First-principles data

Compound & Space group & Case & Theory & Remark & Result & experiment \\
\hline
cubic K$_{3}$Bi & - & under uniaxial strain of +2% in the [110] direction, other dimensions fixed & rev-vdW-DF2 & - & strain energy 1.307 meV/atom; longitudinal stress in uniaxial tension (+) or compression (−) 0.493 GPa & - \\
SiO$_{2}$ & P6$_{2}$22, #180 & - & PBE & - & E$_{f}$ -2.7 eV atom⁻¹ & SiO2 (quartz α): formation enthalpy = -910.9 kJ/mol \\
PtPd$_{2}$NiSi$_{4}$ & Pm, #6 & - & r²SCAN & - & E$_{f}$ -0.5 eV atom⁻¹ & - \\
YZrCl$_{2}$ & - & 2D sheet, biaxial strain ε$_{∥}$ = +1.2% & r²SCAN & without LO-TO splitting & highest optical phonon frequency at Γ 296 cm-1 & - \\